Simulation summary

bare α-Al2O3(0001), F atom (bonded to W, and to Al of the surface; F-W 2.09 Å, F-surface Al 1.80 Å) of intact adsorbed WF6, coverage 0.73 per nm² by r2SCAN ΔSCF on r2SCAN+rVV10 geometries (remark: its lab check passed, but had no case like this; partly dissociated, with a bond stretched by over 18%; at best metastable, as a reacted form is lower; a bond of the surface opens) → core-level F 1s binding energy (from the vacuum level of the adsorbate-free surface, calibrated to one measured line) 691.65 eV
bare m-HfO2(001) surface, F atom (in F5W; bonded to W, and to Hf of the surface; F-W 2.12 Å, F-surface Hf 2.10 Å) of reacted WF6 (split into F5OW (with O from the slab, on Hf) and F (on Hf)), surface concentration Γ = 0.95 nm⁻² by PBEsol ΔSCF on r2SCAN+rVV10 geometries (remark: its lab check passed, but had no case like this; the surface is metastable, as it has a lower form; other products may be lower) → core-level F 1s binding energy (from the vacuum level of the adsorbate-free surface, calibrated to one measured line) 691.54 eV
bare Si(100), with buckled dimers (p(2×2)), F atom (bonded to S; one of 4 alike) of intact adsorbed SF4, coverage 0.85 per nm² by r2SCAN ΔSCF on r2SCAN+rVV10 geometries (remark: its lab check passed, but had no case like this; at best metastable, as a reacted form is lower) → core-level F 1s binding energy (from the vacuum level of the adsorbate-free surface, calibrated to one measured line) 689.74 eV
α-cristobalite SiO2(101) surface with 4.9 single silanol groups per nm², F atom (bonded to Si of the surface) of reacted ClF3 (split into ClF2HO (with OH from the slab, with no bond to the surface) and F (on Si)), surface concentration Γ = 0.61 nm⁻² by HSE06 ΔSCF on r2SCAN+rVV10 geometries (remark: its lab check passed, but had no case like this; other products may be lower) → core-level F 1s binding energy (from the vacuum level of the adsorbate-free surface, calibrated to one measured line) 692.50 eV